DFT results

At the HSE06 on r2SCAN geometries level, an O atom (bonded to 3 Ga; 2.70 Å from the defect) at interstitial H (charge +1; as a hydroxyl; nearest metals Ga at 2.4 Å, Ga at 2.5 Å, Ga at 2.5 Å, Ga at 2.6 Å and Ga at 3.0 Å) in amorphous form of Ga<sub>2</sub>O<sub>3</sub> (remark: such values missed their lab check; a learned potential made the glass) shows a ¹⁷O quadrupole coupling constant (C_Q) of 6.71 MHz.

According to LAK on r2SCAN geometries, an O atom (bonded to 3 In and 1 Ga at 2.04 to 2.21 Å) in amorphous In-Ga mixed oxide with a molar In-to-Ga ratio of 3:1 (defect-free, melt-quenched sample 6) (remark: such values missed their lab check; a learned potential made the glass) has a ¹⁷O quadrupole coupling constant (C_Q) of 1.72 MHz.

According to r2SCAN with semicore states, an O atom (bonded to 3 In and 1 Ga at 2.13 to 2.16 Å) in In-Ga-Zn oxide (amorphous, 2:3:1 metal atomic ratio) (defect-free, melt-quenched sample 6) (remark: such values missed their lab check; a learned potential made the glass) has a ¹⁷O quadrupole coupling constant (C_Q) of 2.26 MHz.

At the HSE06 on r2SCAN geometries level, an O atom (bonded to 2 In and 2 Zn; 3.16 Å from the defect) at an O vacancy (charge +2; the missing O was bonded to 4 In; nearest metals In at 1.7 Å, In at 2.5 Å, In at 2.7 Å, In at 2.7 Å and Zn at 3.5 Å) in amorphous In-Zn oxide (In:Zn = 1:1) (remark: such values missed their lab check; a learned potential made the glass; the structure isn't a minimum in HSE06) shows a ¹⁷O quadrupole coupling constant (C_Q) of 2.92 MHz.